We ran SOGGA on Se_B in BSc₃Tl (#166) (1 out of 7) (remark: doubtful: it includes the strain energy of another functional's geometry) and found that its substitutional energy is -2.54 eV.

When Pb₄Se₃ (#12) is calculated with r2SCAN, the cell volume per atom is 30.0 Å³/atom.

When the Br₆Rb₂Re(1 1 0) surface (#225) (11.1 Å thick) is calculated with r2SCAN (remark: not the ground state), the net magnetic moment μ is 0.33 μ_B/atom.

We ran LDA on a slab model of the (110) surface of Cu₂MnRb₂Te₄ (approximately 8 Å thick, indexed in the unit cell of the ordered structure) (remark: doubtful) and found that its density of electronic states g(E) within roughly 0.2 eV on either side of the Fermi level is 0.308 states/eV per atom and its electron spin polarization in an energy window around E_F is 55.01 %.